When a dilute Fe solute in W5FeB18 (P3m1) is calculated with DFT-r2SCAN, the enthalpy of solution of the dopant is 1.24 eV, the dissolution energy per dopant atom at saturation is 1.77 eV and the dopant relaxation volume is -1.3 Å3. We ran DFT-r2SCAN on the dilute limit of Au doping in Mo₂₄AuSi₇ (Im-3) and found that its enthalpy of solution of the dopant is 0.62 eV, its dissolution energy per dopant atom at saturation is 0.62 eV, its dopant relaxation volume is 5.4 Å3 and its dopant–vacancy binding energy is 0.06 eV. When the dilute limit of Sc doping in ScZr₁₅Si₁₆ (Cm) is calculated with DFT-r2SCAN, the enthalpy of solution of the dopant is -1.68 eV, the dissolution energy per dopant atom at saturation is 0.05 eV, the dopant relaxation volume is 0.3 Å3 and the dopant–vacancy binding energy is 0.02 eV. We ran DFT-r2SCAN on the dilute limit of V doping in Ti₃₅V (P-6m2) and found that its enthalpy of solution of the dopant is 0.46 eV, its dissolution energy per dopant atom at saturation is 0.46 eV, its dopant relaxation volume is -2.2 Å3 and its dopant–vacancy binding energy is 0.16 eV.